interstitial H in amorphous In2O3, mean over sites; HSE06 (relaxed in HSE06) (remark: a learned potential made the glass; not checked against measurements); E_m,min for one proton hop to another O, q = +1: 0.59 eV
O vacancy filled by one H in amorphous In-Ga-Zn oxide, In:Ga:Zn atomic ratio 10:1:1, mean over 3 sites with 2×In + 1×Ga around each; HSE06 (remark: a learned potential made the glass; not checked against measurements; in r2SCAN it would probably ionise first at some sites); lowest E_b, metal-bound H → OH, single hop, charge +1: 1.07 eV
interstitial H2 molecule in a-InZnO with In:Zn = 1:3, mean of void-adjacent sites; r2SCAN (remark: a learned potential made the glass; not checked against measurements); lowest one-step dissociation barrier of H2 to M–H and O–H (charge 0): 0.39 eV; lowest E_m (single H2 hop, q = 0): 0.90 eV
O-site vacancy in amorphous quaternary In–Ga–Zn–O, In:Ga:Zn = 2:1:1, O coordination 1 In + 2 Ga, mean of 3 sites; HSE06 (remark: a learned potential made the glass; not checked against measurements); lowest single-step vacancy migration energy, charge state +2: 0.64 eV